{"formula": "Pt2Rh", "sg": "P-3m1", "xc": "r2SCAN meta-GGA", "mean atomic volume [A^3/atom]": 14.8}